DFT results

- bare TiN(100), reaction [C5HF6O2]* + Mo(CO)6 → [C5HF6O2]Mo(CO)5* + CO at a full inhibitor layer of hexafluoroacetylacetone (enol) (bound by Hhfac → C5HO2F6* + ½ H2; 2.8 per nm²), less one molecule per cell,, 1.78 nm² cell: optB88-vdW//r²SCAN+rVV10 (remark: not checked against measurements; from a constrained structure, not a true saddle; its electronic state is in doubt) transition-state energy (relative to the separated reactants) 2.37 eV, activation barrier (from the adsorbed state) 3.01 eV
- clean (111) facet of Cu, reaction Ru(acac)3 → C15H20O6Ru* + H* (by C-H scission; Ru(acac)3 = tris(acetylacetonato)ruthenium), 1.48 nm² cell: optB88-vdW//r²SCAN+rVV10 (remark: r2SCAN+rVV10 missed its lab check on barriers) transition-state energy (relative to the separated reactants) 0.17 eV
- clean (0001) facet of Ru, reaction [C2H4S2]H* + Hf(NMe2)4 → [C2H4S2]Hf(NMe2)3* + HNMe2 (Hf(NMe2)4 = tetrakis(dimethylamido)hafnium) at a full inhibitor layer of 1,2-ethanedithiol (bound by ethanedithiol → C2H5S2* + ½ H2; 3.2 per nm²), less one molecule per cell,, 1.57 nm² cell: r²SCAN+rVV10 (remark: not checked against measurements) transition-state energy (relative to the separated reactants) -0.81 eV, activation barrier (from the adsorbed state) 0.33 eV, reaction energy (from the separated reactants to the adsorbed products) -2.12 eV, reaction energy (from the separated reactants to the separated products) -1.47 eV
- a-HfO₂ (6.7 OH/nm²), reaction HfCl4 → HfCl3* + Cl* at a full inhibitor layer of imidazole (bound by imidazole + OH* → C3H3N2* + H2O; 3.3 per nm²), 1.19 nm² cell: HSE06-D3(BJ)//r²SCAN+rVV10 (remark: not checked against measurements; from a constrained structure, not a true saddle; one patch of a glass that a learned potential made) transition-state energy (relative to the separated reactants) -1.61 eV, activation barrier (from the adsorbed state) 0.77 eV, shift of the transition-state energy by the inhibitor (inhibited less uninhibited surface, each at its best site) 0.76 eV
- clean (110) facet of W, reaction MoCl5 → MoCl4* + Cl* at a full inhibitor layer of acetone (bound by acetone → C3H5O* + ½ H2; 4.7 per nm²), less one molecule per cell,, 1.48 nm² cell: rev-vdW-DF2//r²SCAN+rVV10 (remark: not checked against measurements; the inhibitors move aside, over an unknown barrier) transition-state energy (relative to the separated reactants) -2.11 eV, activation barrier (from the adsorbed state) 0.45 eV, shift of the transition-state energy by the inhibitor (inhibited less uninhibited surface, each at its best site) 4.03 eV, reaction energy (from the separated reactants to the adsorbed products) -2.19 eV
- a-SiO₂ (4.1 OH/nm²), reaction O-H* + CoCp(CO)2 → O-Co(CO)2* + CpH (CoCp(CO)2 = dicarbonyl(cyclopentadienyl)cobalt) at a full inhibitor layer of bis(dimethylamino)dimethylsilane (bound by SiMe2(NMe2)2 + H* → SiC4H12N* + C2H7N; 2.1 per nm²), 1.45 nm² cell: rev-vdW-DF2//r²SCAN+rVV10 (remark: not checked against measurements; one patch of a glass that a learned potential made; the slab has a lower form) transition-state energy (relative to the separated reactants) 1.70 eV, activation barrier (from the adsorbed state) 2.30 eV, shift of the transition-state energy by the inhibitor (inhibited less uninhibited surface, each at its best site) 0.54 eV, reaction energy (from the separated reactants to the adsorbed products) 0.95 eV, reaction energy (from the separated reactants to the separated products) 1.92 eV